F diffusion along the coincidence interface of Ru(0001) with Si-terminated 3C-SiC(111), 4:3 coincidence cell, rotation angle 30°, SiC strained by 1.4% and 1.4%; DFT (r2SCAN) (remark: this method missed its lab check; an idealized interface; not relaxed in its magnetic state); relative stability of the F_Ru–V_Ru pair (energy above the most stable F state there) 0.69 eV